Crystal & Space group & Case & Functional & Remark & Result \\
\hline
the reaction CCHCHCHCCHCHC* → CHCHCHC* + CCHCHC* on Rh(111) precovered with 6.0 O per nm² & - & 1.01 nm² cell & harmonic transition-state theory on rev-vdW-DF2 & this method missed its lab check on clean surfaces' barriers; the layer rearranges into a higher form than its reference, and a lower one may exist; may be too fast, as any rise to the separated fragments isn't counted & log10 of the reverse rate constant in s⁻¹ at 300 °C, per site at unit coverages 5.9 \\
α-Al2O3 & R-3c & N on O's site next to N on O's site, charge +1, spin 1/2, about C1 symmetry, nucleus: O with 4 Al at 1.83 to 2.03 Å, 2.87 Å from the atom with the most spin & HSE06 & - & Fermi contact hyperfine coupling a$_{iso}$ of ¹⁷O -6.26 MHz; ¹⁷O anisotropic HFCC A$_{aniso}$ (A∥ = A$_{iso}$ + 2A_aniso) -2.97 MHz; ¹⁷O quadrupole coupling constant 2.27 MHz; asymmetry of the EFG tensor 0.51; Voronoi spin population of the atom 0.017 electrons; s-orbital spin population in the atom's PAW sphere 0.001 electrons \\
SiO$_{2}$(101) (α-cristobalite, single SiOH: 4.9 nm⁻²) & - & N atom (in C4H13MoN2; bonded to 2 C and Mo; N-C 1.46 Å, N-Mo 1.90 Å) of the adsorbed product of the step O-Mo(NMe2)3* → O-MoH(NMe2)2* + MeN=CH2 (earlier: Mo(NMe2)4 binds at O-H and loses NMe2 as HNMe2), at a coverage of 0.61/nm² & HSE06 ΔSCF on r2SCAN+rVV10 geometries & its lab check passed, but had no case like this; not fully relaxed in its magnetic state; the product may have lower forms & N 1s BE (vs. E$_{vac}$ of the adsorbate-free surface, one-point calibration to experiment) 404.11 eV \\
H2S adsorbed on bare Ru(0001) & - & coverage 0.99 per nm², intact & RPBE & the same calculation in r2SCAN+rVV10 missed its lab check; at best metastable, as a reacted form is lower in r2SCAN+rVV10 & electronic adsorption energy ΔE$_{ads}$, exothermic negative -0.54 eV \\